DFT results

- Si(100)-(2×1), with one H on each dimer atom, MoCl5 adsorbed on a full inhibitor layer of butylphosphonic acid (bound by BuPO3H2 + H* → PC4H10O3* + H2; 5.1 per nm²), 1.18 nm² cell: transition-state theory on optB88-vdW//r2SCAN+rVV10 (remark: not checked against measurements; with estimated vibrations) Arrhenius desorption activation energy of the intact molecule at 400 °C 0.78 eV, log10(k_des/s⁻¹) for molecular desorption at 250 °C 9.0, log10(k_des/s⁻¹) for molecular desorption at 400 °C 10.7, log10(k_des/s⁻¹) for molecular desorption at 550 °C 11.7
- dissociation of adsorbed CoI into adsorbed Co and adsorbed I on Co/Si-terminated CoSi(100): r2SCAN+rVV10//rev-vdW-DF2 (remark: this method puts whole depositions too far uphill; the energy of spin polarization is rev-vdW-DF2's; the slab's lower magnetic state isn't used) reaction energy relative to isolated adsorbed species, without coadsorbate interactions 0.88 eV
- CsCl-type RuAl(110) with one Al adatom per surface cell, surface cell area 101 Å²: PBEsol + Boltzmann transport (remark: the same calculation in r2SCAN missed its lab check on pure metals) complement of the specularity parameter, 1 - p (0 for specular scattering) 0.549, dρ/d(1/t) per surface in the thick-film limit, averaged over transport directions 5.97 μΩ cm nm, excess resistivity × film thickness per surface, thick-film limit, for current flow along [001] 2.33 μΩ cm nm, excess resistivity × film thickness per surface, thick-film limit, for current flow along [11̄0] 9.62 μΩ cm nm, non-specular (diffuse) scattering cross section per defect 13.1 Å², ρt (defective) − ρt (clean), scaled to an areal defect density of 1 nm⁻² 1.42 μΩ cm nm
- rutile TiO₂ with 1 Ti replaced by Al and 1 O by F in a supercell of 8 formula units, (110) film commensurately strained to a SnO₂ substrate, minimum-energy configuration among those examined, P1, ideal rutile axes ordered a ≤ b: PBEsol on r2SCAN+rVV10 geometries (remark: this method missed its lab check) high-frequency dielectric constant along a 6.00, high-frequency dielectric constant along b 5.88, high-frequency relative permittivity parallel to the c axis 6.10